Relaxed structures from a DFT study of a Ga vacancy near the interface of Al2O3 on In0.5Ga0.5As(110)

They can include metastable forms and reference structures, such as a clean host or a free molecule. Learned potentials proposed many of the starting structures, and made any amorphous part.

A periodic cell (Al60As54Ga29H4In24O90, charge +1), relaxed in r2SCAN:
261
Lattice="11.849 0 0 0 12.4576 0 0.4713 -0.3127 30.4117" pbc="T T T"
As 1.658 4.133 0.166
As 1.642 8.22 0.201
As 7.367 8.261 0.187
As 1.646 -0.002 0.323
As 7.798 4.133 0.516
Ga 3.113 6.179 0.508
Ga 9.074 1.903 0.681
Ga 8.894 6.448 0.677
Ga 8.947 10.029 0.733
Ga 2.733 10.303 0.813
As 7.738 12.279 0.816
Ga 2.79 2.114 0.871
H 8.546 12.282 2.098
In 0.231 4.126 2.372
In 0.283 8.21 2.445
In 6.061 8.206 2.464
In 0.189 12.38 2.511
As 4.48 2.127 2.647
As 4.455 6.147 2.611
As 10.435 6.19 2.586
As 10.475 10.249 2.641
As 4.421 10.259 2.597
As 10.482 2.043 2.686
In 6.158 4.162 2.665
In 5.853 12.402 2.7
As 1.782 -0.039 4.624
As 1.696 4.112 4.601
Ga 9.008 6.167 4.641
As 1.79 8.213 4.609
As 7.657 8.246 4.573
Ga 9.013 10.319 4.636
Ga 8.976 2.046 4.7
Ga 3.118 2.083 4.722
Ga 3.161 6.133 4.686
Ga 3.106 10.319 4.684
As 7.624 12.403 4.672
As 7.618 4.114 4.908
In 6.055 8.23 6.637
In 0.167 8.255 6.645
In 0.159 4.067 6.73
As 10.404 6.153 6.7
As 4.508 10.338 6.717
As 10.398 10.314 6.679
In 0.203 12.336 6.696
In 6.065 -0.006 6.763
As 10.42 1.94 6.757
As 4.516 2.095 6.782
As 4.497 6.142 6.753
In 6.171 4.14 7.275
As 1.714 8.286 8.747
As 1.768 -0.069 8.773
As 7.715 -0.062 8.839
Ga 3.12 2.004 8.815
As 8.959 2.083 8.787
As 1.778 4.11 8.769
Ga 3.096 6.244 8.763
Ga 9.298 6.636 8.792
As 7.619 8.359 8.764
Ga 3.125 10.325 8.752
Ga 9.105 10.354 8.768
In 6.153 4.134 10.286
As 10.416 1.95 10.813
In 0.169 4.062 10.815
As 4.488 6.153 10.775
As 4.515 10.347 10.774
In 6.039 0.015 10.922
As 4.498 2.106 10.858
As 10.412 6.155 10.882
In 6.045 8.235 10.882
In 0.176 8.273 10.86
As 10.382 10.317 10.855
In 0.201 12.337 10.851
As 7.565 4.115 12.64
Ga 3.14 6.164 12.833
Ga 3.187 10.345 12.847
As 1.793 -0.06 12.922
Ga 8.95 2.058 12.873
As 1.76 4.097 12.915
Ga 8.958 6.157 12.918
As 7.627 8.24 12.95
As 1.797 8.261 12.895
Ga 8.922 10.365 12.859
As 7.597 -0.005 13.003
Ga 3.153 2.036 12.975
As 10.286 10.309 14.85
In 11.858 -0.079 14.855
As 10.437 2.079 14.87
In 6.038 4.081 14.851
As 4.391 6.148 14.941
As 10.407 6.168 14.942
In 11.935 8.314 14.9
As 4.581 10.396 14.868
In 12.042 4.114 15.012
In 5.999 8.214 15.035
As 4.467 2.017 15.114
In 6.235 0.007 15.309
Ga 2.622 6.437 16.675
Ga 2.993 10.3 16.711
As 7.88 3.899 16.809
As 1.621 -0.074 16.901
Ga 8.939 10.291 16.925
Ga 2.813 2.044 17.003
Ga 8.997 6.064 16.975
As 1.367 8.459 17.105
Ga 9.512 1.883 17.193
As 7.57 8.102 17.157
As 1.485 4.252 17.301
As 7.831 0.02 17.429
H 6.933 3.99 17.982
H 3.932 10.379 17.977
O 3.591 6.634 18.315
O 10.334 9.978 18.285
O 10.756 2.793 18.405
O 9.947 5.535 18.811
O 3.398 1.453 18.883
Al 11.293 4.404 19.046
O 10.441 0.45 19.077
O 5 4.058 19.144
Al 10.985 11.328 19.216
Al 2.096 0.14 19.279
Al 3.809 5.282 19.399
Al 3.862 7.847 19.568
Al 7.038 8.445 19.616
O 5.166 9.028 19.577
Al 9.74 9.091 19.724
O 8.051 9.872 19.683
O 0.804 11.167 19.709
Al 11.131 1.801 19.946
O 8.755 7.65 19.855
Al 4.022 2.674 19.991
O 6.27 11.562 20.067
O 2.786 4.083 20.222
Al 8.997 6.015 20.233
O 3.205 11.28 20.247
O 1.09 1.36 20.255
O 2.294 8.364 20.336
Al 4.86 10.611 20.345
O 5.934 2.286 20.427
Al 6.241 4.001 20.422
O 0.712 5.696 20.416
O 7.35 5.366 20.513
O 4.526 6.501 20.517
Al 1.891 10.107 20.54
O 10.898 3.593 20.698
O 11.281 8.526 20.667
Al 6.313 0.662 20.78
O 10.072 10.722 20.771
Al 8.11 11.191 20.773
Al 0.786 7.385 20.9
O 8.043 0.515 21.129
O 6.701 7.94 21.39
Al 1.669 4.613 21.489
Al 5.933 6.32 21.61
O 10.66 1.203 21.708
O 3.536 2.134 21.674
Al 1.839 1.779 21.788
O 5.451 4.502 21.933
O 9.823 5.923 21.856
Al 11.174 9.936 21.984
O 5.23 0.397 22.09
O 4.976 10.173 22.113
Al 10.202 4.188 22.23
O 1.184 9.96 22.154
Al 9.001 1.405 22.253
O 7.756 10.474 22.401
O 1.122 3.2 22.51
O 8.729 3.141 22.622
Al 6.455 9.242 22.555
O 2.624 5.433 22.724
O 0.563 7.075 22.714
O 1.403 0.497 22.963
Al 4.808 1.96 23.006
Al 10.618 7.14 23.001
Al 11.454 0.415 23.072
O 5.189 6.598 23.176
O 10.411 8.868 23.187
O 11.025 11.232 23.305
Al 4.75 11.591 23.253
Al 4.323 5.027 23.357
O 8.928 0.432 23.735
O 11.118 4.38 23.717
Al 1.954 9.655 23.723
O 2.881 8.173 23.833
O 6.439 1.957 23.903
Al 1.953 6.612 23.918
Al 7.948 11.374 23.957
Al 7.579 3.297 24.133
O 4.263 3.408 24.051
O 3.201 10.882 24.143
O 4.076 0.728 24.174
O 6.136 8.731 24.191
O 6.25 11.679 24.206
Al 0.453 2.992 24.301
O 11.172 1.551 24.387
Al 4.52 7.651 24.412
Al 2.33 0.568 24.491
O 10.105 6.702 24.624
Al 10.704 10.029 24.607
O 6.895 4.742 24.693
O 3.597 6.021 24.922
O 0.684 9.671 24.919
O 2.048 2.241 24.967
O 8.851 10.262 24.969
Al 5.995 0.659 25.293
Al 9.497 1.277 25.253
Al 11.214 5.33 25.264
O 8.807 2.919 25.375
O 0.893 6.39 25.393
Al 3.685 2.786 25.589
O 12.069 3.837 25.862
Al 6.545 8.51 25.912
O 2.039 -0.201 26.043
O 7.707 0.472 25.99
Al 3.315 11.028 25.98
O 7.511 7.009 26.092
O 4.809 8.185 26.133
Al 9.262 7.032 26.163
Al 6.835 5.309 26.325
O 4.921 11.472 26.325
O 5.009 1.806 26.358
O 10.764 10.324 26.382
O 2.983 3.987 26.747
Al 3.772 5.611 26.656
O 10.187 5.648 26.772
O 2.51 9.714 26.835
Al 0.645 9.947 26.776
Al 8.973 10.102 26.799
O 10.074 1.415 26.908
O 7.125 9.821 26.941
O 5.358 5.45 27.117
Al 1.171 6.816 27.141
Al 8.964 3.048 27.184
Al 1.308 3.668 27.248
O 9.444 8.37 27.295
O 2.886 6.965 27.441
O 7.714 4.306 27.531
Al 3.726 8.567 27.525
O 12.142 8.274 27.593
Al 5.744 10.734 27.71
Al 1.746 0.327 27.814
Al 7.909 0.34 27.754
O 0.932 1.981 27.829
O 0.735 5.267 27.955
O 0.492 11.463 27.975
O 9.069 11.466 28
Al 4.949 1.212 28.104
O 6.269 -0.123 28.323
O 3.377 0.557 28.256
Al 11.076 1.86 28.267
O 8.032 1.988 28.317
O 10.387 3.508 28.343
Al 10.849 5.207 28.358
O 4.722 9.581 28.502
Al 10.658 8.248 28.63
Al 10.719 11.483 28.801
Al 6.938 3.313 28.907
O 5.412 2.563 29.068
O 10.506 6.599 29.37
O 10.698 0.711 29.534
O 10.584 9.809 29.503
H 4.665 5.876 29.784

A periodic cell (Al60As54Ga29H4In24O90, charge -1, net moment 2 μB), relaxed in r2SCAN:
261
Lattice="11.849 0 0 0 12.4576 0 0.4713 -0.3127 30.4117" pbc="T T T"
As 1.667 4.157 0.124
As 1.629 8.278 0.18
As 7.364 8.292 0.193
As 1.638 0.023 0.306
As 7.806 4.174 0.439
Ga 3.098 6.235 0.478
Ga 9.062 1.933 0.677
Ga 8.894 6.479 0.686
Ga 8.941 10.055 0.751
Ga 2.733 10.341 0.826
As 7.72 12.307 0.815
Ga 2.776 2.134 0.872
H 8.529 12.326 2.097
In 0.239 4.159 2.352
In 0.281 8.253 2.447
In 6.112 4.202 2.524
In 6.052 8.25 2.484
In 0.175 12.398 2.507
As 4.458 2.146 2.635
As 10.495 2.069 2.629
As 4.427 6.201 2.574
As 10.444 6.229 2.568
As 4.393 10.302 2.624
In 5.855 -0.028 2.749
As 10.452 10.276 2.658
As 1.694 4.144 4.58
As 7.67 4.125 4.621
As 1.748 8.255 4.634
As 7.631 8.274 4.593
As 1.704 -0.017 4.657
As 7.623 -0.008 4.703
Ga 3.071 2.079 4.718
Ga 9.079 2.059 4.714
Ga 3.123 6.174 4.664
Ga 9.029 6.208 4.658
Ga 3.064 10.355 4.723
Ga 8.993 10.354 4.688
In 11.887 4.019 6.633
In 11.872 0.077 6.705
As 4.462 6.164 6.731
As 10.379 6.19 6.721
In 6.038 8.258 6.696
In 11.94 8.28 6.673
As 4.481 10.376 6.74
As 10.358 10.374 6.735
As 4.472 2.044 6.769
In 6.121 4.107 6.77
In 6.138 -0.011 6.895
As 10.186 2.074 6.889
As 1.652 4.092 8.746
As 1.673 -0.034 8.767
Ga 3.056 2.041 8.82
As 7.778 4.014 8.79
Ga 3.039 6.15 8.757
Ga 8.967 6.153 8.783
As 1.694 8.253 8.751
As 7.645 8.26 8.765
Ga 3.05 10.335 8.757
Ga 8.919 10.398 8.783
As 7.859 0.147 8.869
In 6.092 -0.08 10.771
In 11.903 -0.014 10.847
In 6.102 4.049 10.807
In 11.901 4.02 10.846
As 4.456 6.124 10.784
In 6.027 8.214 10.82
In 11.952 8.243 10.842
As 4.459 10.316 10.78
As 10.343 10.318 10.821
As 4.459 1.994 10.879
As 10.228 2.005 10.852
As 10.362 6.157 10.866
Ga 3.102 6.122 12.836
Ga 3.139 10.3 12.834
Ga 8.899 10.339 12.824
As 1.742 -0.101 12.893
As 1.735 4.053 12.913
Ga 8.978 6.139 12.927
As 1.755 8.222 12.882
As 7.598 8.208 12.932
As 7.547 -0.043 12.983
Ga 3.116 1.982 12.97
Ga 8.955 1.992 12.965
As 7.583 4.082 13.001
In 11.849 -0.137 14.838
As 10.264 10.259 14.831
In 11.938 8.283 14.911
As 4.535 10.358 14.873
As 10.431 2.009 14.979
In 12.031 4.062 15.019
As 4.36 6.136 14.965
As 10.417 6.135 14.977
In 5.989 8.191 15.013
As 4.436 1.974 15.139
In 5.993 4.061 15.111
In 6.203 -0.043 15.269
Ga 2.606 6.445 16.674
Ga 2.984 10.288 16.738
As 1.582 -0.101 16.93
Ga 8.929 10.227 16.893
Ga 2.791 2.017 17.001
As 7.911 3.806 16.996
Ga 9.016 5.998 16.992
As 1.347 8.457 17.14
As 7.564 8.036 17.159
Ga 9.597 1.757 17.322
As 1.495 4.25 17.314
As 7.813 -0.059 17.387
H 3.94 10.389 17.998
H 7.176 3.967 18.314
O 3.583 6.631 18.318
O 10.332 9.975 18.276
O 10.817 2.805 18.464
O 3.402 1.433 18.9
O 9.976 5.524 18.862
O 10.457 0.476 19.039
O 4.972 4.051 19.134
Al 11.347 4.423 19.086
Al 10.986 11.334 19.185
Al 2.107 0.132 19.285
Al 3.778 5.27 19.39
Al 3.864 7.836 19.566
Al 7.044 8.423 19.604
O 5.167 9.014 19.573
Al 9.742 9.091 19.713
O 8.046 9.858 19.674
O 0.787 11.169 19.739
O 8.77 7.649 19.882
Al 11.172 1.81 19.968
Al 4.02 2.668 19.989
O 6.267 11.558 20.054
O 2.772 4.067 20.237
O 1.109 1.348 20.279
Al 9.002 6.012 20.252
O 2.302 8.357 20.348
Al 4.857 10.601 20.321
O 3.201 11.272 20.253
O 5.938 2.284 20.408
Al 6.242 4.003 20.383
O 0.716 5.694 20.415
O 7.346 5.376 20.535
O 4.515 6.484 20.517
Al 1.888 10.098 20.537
O 10.959 3.595 20.747
O 11.292 8.534 20.659
Al 6.315 0.662 20.76
O 10.067 10.732 20.752
Al 8.105 11.183 20.754
Al 0.792 7.386 20.894
O 8.047 0.511 21.106
O 6.694 7.931 21.383
Al 1.656 4.6 21.499
Al 5.933 6.306 21.6
O 10.671 1.178 21.692
O 3.553 2.132 21.681
Al 1.862 1.771 21.806
O 5.443 4.483 21.913
O 9.828 5.917 21.877
Al 11.179 9.942 21.963
O 5.245 0.397 22.081
O 4.978 10.172 22.096
Al 9.012 1.392 22.233
Al 10.218 4.186 22.249
O 1.19 9.954 22.155
O 7.759 10.468 22.384
O 1.142 3.186 22.537
Al 6.454 9.238 22.538
O 8.748 3.127 22.607
O 2.621 5.426 22.721
O 0.57 7.071 22.71
O 1.42 0.484 22.971
Al 4.825 1.958 23.004
Al 10.629 7.14 23.004
Al 11.471 0.41 23.065
O 5.195 6.58 23.171
O 10.418 8.869 23.168
Al 4.758 11.589 23.238
Al 4.321 5.014 23.338
O 11.033 11.229 23.291
O 8.938 0.421 23.714
O 11.133 4.375 23.736
Al 1.968 9.653 23.718
O 2.893 8.169 23.822
O 6.453 1.95 23.892
Al 1.962 6.61 23.918
Al 7.957 11.366 23.941
Al 7.597 3.286 24.111
O 4.276 3.405 24.054
O 3.214 10.877 24.142
O 4.091 0.718 24.164
O 6.136 8.726 24.175
O 6.26 11.669 24.186
Al 0.47 2.983 24.321
O 11.182 1.545 24.377
Al 4.527 7.639 24.404
Al 2.347 0.555 24.5
O 6.937 4.75 24.644
O 10.13 6.709 24.63
Al 10.715 10.023 24.59
O 3.595 6.018 24.912
O 0.695 9.665 24.908
O 8.859 10.251 24.948
O 2.067 2.229 24.969
Al 9.5 1.261 25.238
Al 5.999 0.639 25.287
O 8.823 2.906 25.349
Al 11.237 5.328 25.278
O 0.907 6.394 25.395
Al 3.695 2.786 25.594
O 12.098 3.834 25.879
Al 6.555 8.51 25.896
O 7.725 0.455 25.967
Al 3.333 11.027 25.984
O 2.052 -0.212 26.05
O 7.528 7.013 26.067
O 4.821 8.174 26.124
Al 9.278 7.033 26.164
O 5.026 1.804 26.341
Al 6.858 5.309 26.277
O 4.946 11.477 26.301
O 10.773 10.325 26.357
Al 3.778 5.606 26.646
O 2.991 3.985 26.751
O 10.196 5.644 26.77
O 2.525 9.705 26.823
Al 0.653 9.949 26.767
Al 8.988 10.101 26.782
O 10.089 1.411 26.885
O 7.139 9.822 26.917
O 5.376 5.432 27.06
Al 1.18 6.823 27.146
Al 8.991 3.051 27.155
Al 1.324 3.669 27.293
O 9.455 8.375 27.287
O 2.9 6.962 27.431
O 7.74 4.314 27.475
Al 3.739 8.563 27.523
O 12.146 8.282 27.579
Al 7.934 0.343 27.737
Al 5.767 10.741 27.693
O 0.948 1.963 27.827
Al 1.763 0.307 27.854
O 0.737 5.282 27.956
O 0.499 11.443 27.963
O 9.082 11.463 27.979
Al 4.973 1.221 28.092
O 3.412 0.545 28.226
O 6.291 -0.117 28.3
Al 11.089 1.847 28.252
O 8.041 1.998 28.271
O 10.412 3.502 28.314
Al 10.852 5.21 28.366
O 4.745 9.588 28.472
Al 10.666 8.258 28.634
Al 10.728 11.478 28.803
Al 6.96 3.335 28.862
O 5.434 2.589 29.024
O 10.511 6.612 29.355
O 10.704 0.698 29.504
O 10.588 9.814 29.498
H 4.635 5.939 29.735

A periodic cell (Al60As54Ga29H4In24O90, net moment 1 μB), relaxed in r2SCAN:
261
Lattice="11.849 0 0 0 12.4576 0 0.4713 -0.3127 30.4117" pbc="T T T"
As 1.69 4.105 0.178
As 1.681 8.244 0.205
As 7.388 8.258 0.21
As 1.665 12.437 0.332
As 7.839 4.131 0.45
Ga 3.126 6.182 0.505
Ga 9.083 1.889 0.718
Ga 8.923 6.449 0.69
Ga 8.955 10.031 0.772
Ga 2.805 2.079 0.915
Ga 2.778 10.311 0.859
As 7.746 12.277 0.976
H 8.588 12.277 2.238
In 0.27 4.102 2.396
In 6.15 4.149 2.526
In 0.329 8.217 2.462
In 6.089 8.213 2.5
In 0.214 12.356 2.53
As 4.476 6.155 2.592
As 10.49 6.188 2.573
As 10.512 2.018 2.702
As 4.499 2.099 2.684
As 10.492 10.235 2.663
As 4.451 10.27 2.655
In 5.896 12.396 2.941
As 1.764 4.07 4.609
As 7.701 4.096 4.646
Ga 9.063 6.186 4.631
As 1.82 8.211 4.636
As 7.677 8.244 4.602
Ga 9.005 1.989 4.726
Ga 3.171 6.122 4.671
Ga 9.048 10.325 4.681
As 1.768 12.396 4.668
Ga 3.171 2.009 4.793
Ga 3.144 10.317 4.751
As 7.625 12.376 4.981
In 0.157 -0.064 6.744
In 6.073 3.991 6.716
In 0.189 4.167 6.688
As 4.506 6.097 6.734
As 10.409 6.199 6.705
In 6.058 8.193 6.679
In 0.171 8.253 6.661
As 10.412 10.321 6.712
As 4.621 1.823 6.827
As 10.434 2.08 6.785
As 4.578 10.348 6.761
In 6.432 12.205 7.478
Ga 8.835 10.363 8.629
Ga 3.128 10.276 8.741
As 1.781 -0.066 8.784
As 8.934 1.943 8.8
Ga 3.14 2.034 8.791
As 1.764 4.101 8.764
As 7.734 4.113 8.801
Ga 3.111 6.171 8.764
Ga 9.1 6.192 8.802
As 1.73 8.236 8.754
As 7.661 8.177 8.751
In 6.104 -0.028 10.444
As 10.271 10.386 10.705
In 11.961 -0.058 10.796
As 10.405 2.104 10.828
In 0.193 4.167 10.848
As 4.49 6.154 10.801
In 6.068 8.233 10.827
In 11.953 8.338 10.809
As 4.514 10.332 10.762
As 4.462 2.002 10.879
In 6.066 4.062 10.884
As 10.412 6.213 10.893
As 7.547 0.002 12.729
Ga 3.114 6.187 12.839
Ga 3.172 10.351 12.809
Ga 8.919 10.389 12.767
As 1.74 -0.07 12.879
Ga 8.949 2.03 12.896
As 1.779 4.096 12.934
As 1.762 8.288 12.852
As 7.631 8.251 12.925
Ga 3.127 2.001 12.982
As 7.62 4.13 12.993
Ga 9.009 6.196 12.952
In 11.851 -0.102 14.835
As 10.254 10.309 14.798
As 4.579 10.41 14.821
As 10.438 2.054 14.903
In 11.964 8.36 14.902
In 12.033 4.106 15.008
As 4.372 6.186 14.957
As 10.448 6.197 14.986
In 6.007 8.232 15.002
In 6.257 0.008 15.12
As 4.45 2 15.122
In 5.987 4.097 15.09
Ga 2.606 6.477 16.67
Ga 3.053 10.365 16.709
As 1.598 -0.07 16.902
Ga 8.918 10.271 16.876
Ga 2.799 2.041 17
As 7.908 3.858 16.951
Ga 9.015 6.045 16.987
As 7.563 8.078 17.144
As 1.407 8.536 17.113
Ga 9.558 1.806 17.241
As 7.786 -0.008 17.306
As 1.487 4.271 17.297
H 4.028 10.511 17.948
H 7.164 3.985 18.266
O 3.567 6.635 18.319
O 10.309 9.989 18.263
O 10.794 2.802 18.419
O 9.959 5.54 18.84
O 3.386 1.447 18.889
O 10.421 0.471 19.04
O 4.97 4.057 19.13
Al 11.314 4.418 19.063
Al 10.961 11.34 19.188
Al 2.086 0.139 19.271
Al 3.776 5.275 19.39
Al 3.842 7.84 19.571
Al 7.022 8.44 19.596
O 5.141 9.021 19.558
Al 9.722 9.097 19.701
O 8.03 9.872 19.665
O 0.771 11.176 19.714
Al 11.137 1.808 19.944
O 8.743 7.655 19.86
Al 4.009 2.673 19.986
O 6.254 11.566 20.046
O 2.763 4.074 20.226
Al 8.985 6.021 20.24
O 3.179 11.272 20.232
O 1.083 1.355 20.257
O 2.277 8.359 20.342
Al 4.84 10.612 20.306
O 5.922 2.289 20.409
Al 6.229 4.006 20.39
O 0.696 5.694 20.413
O 7.333 5.378 20.526
O 4.502 6.491 20.516
Al 1.863 10.102 20.524
O 11.269 8.533 20.65
O 10.907 3.593 20.714
Al 6.299 0.665 20.76
O 10.051 10.73 20.751
Al 8.089 11.186 20.761
Al 0.769 7.386 20.895
O 8.031 0.513 21.105
O 6.675 7.941 21.374
Al 1.647 4.606 21.489
Al 5.919 6.314 21.599
O 10.652 1.185 21.687
O 3.53 2.134 21.673
Al 1.836 1.775 21.787
O 5.43 4.491 21.913
O 9.809 5.922 21.863
Al 11.156 9.939 21.964
O 5.225 0.401 22.077
O 1.167 9.959 22.145
O 4.96 10.179 22.085
Al 8.994 1.394 22.233
Al 10.193 4.187 22.232
O 7.741 10.471 22.388
O 1.115 3.191 22.515
Al 6.434 9.244 22.536
O 8.726 3.129 22.608
O 2.605 5.429 22.718
O 0.548 7.074 22.709
O 1.399 0.49 22.956
Al 4.804 1.96 22.999
Al 10.606 7.14 23.001
Al 11.451 0.409 23.056
O 5.18 6.585 23.17
O 10.397 8.869 23.17
Al 4.738 11.591 23.232
Al 4.306 5.019 23.337
O 11.013 11.229 23.291
O 8.918 0.423 23.716
O 11.11 4.378 23.719
Al 1.943 9.654 23.709
O 2.871 8.171 23.819
O 6.432 1.95 23.895
Al 1.942 6.611 23.915
Al 7.937 11.368 23.947
O 4.258 3.407 24.048
Al 7.579 3.285 24.116
O 3.191 10.879 24.132
O 4.069 0.722 24.16
O 6.117 8.73 24.173
O 6.237 11.67 24.187
Al 0.447 2.986 24.301
O 11.165 1.544 24.371
Al 4.507 7.643 24.401
Al 2.325 0.559 24.486
O 10.104 6.707 24.626
Al 10.696 10.025 24.594
O 6.917 4.744 24.659
O 3.578 6.02 24.91
O 0.675 9.667 24.908
O 2.043 2.232 24.961
O 8.843 10.255 24.956
Al 9.491 1.26 25.238
Al 5.981 0.643 25.285
Al 11.211 5.329 25.265
O 8.806 2.901 25.355
O 0.885 6.391 25.393
Al 3.678 2.783 25.585
O 12.068 3.833 25.86
Al 6.535 8.509 25.895
O 2.032 -0.209 26.037
O 7.703 0.449 25.97
Al 3.311 11.022 25.971
O 7.507 7.012 26.074
O 4.8 8.177 26.121
Al 9.258 7.032 26.164
O 5.004 1.801 26.345
Al 6.838 5.306 26.291
O 4.918 11.473 26.307
O 10.756 10.324 26.367
Al 3.761 5.605 26.643
O 2.973 3.981 26.742
O 10.182 5.646 26.768
O 2.504 9.707 26.823
Al 0.636 9.944 26.769
Al 8.967 10.099 26.79
O 10.075 1.399 26.89
O 7.119 9.82 26.921
O 5.355 5.435 27.072
Al 1.162 6.813 27.144
Al 8.97 3.042 27.159
Al 1.3 3.66 27.256
O 9.438 8.372 27.293
O 2.881 6.958 27.433
O 7.719 4.304 27.491
Al 3.719 8.562 27.52
O 12.134 8.275 27.589
Al 7.907 0.332 27.738
Al 5.742 10.735 27.695
Al 1.743 0.317 27.818
O 0.923 1.969 27.827
O 0.729 5.262 27.955
O 0.484 11.456 27.97
O 9.06 11.456 28
Al 4.948 1.217 28.096
O 3.378 0.555 28.237
O 6.266 -0.124 28.308
Al 11.064 1.843 28.262
O 8.03 1.983 28.281
O 10.39 3.498 28.315
Al 10.842 5.202 28.357
O 4.724 9.579 28.479
Al 10.65 8.252 28.635
Al 10.712 11.474 28.807
Al 6.951 3.316 28.875
O 5.424 2.575 29.04
O 10.513 6.6 29.36
O 10.68 0.698 29.528
O 10.577 9.809 29.509
H 4.657 5.865 29.759
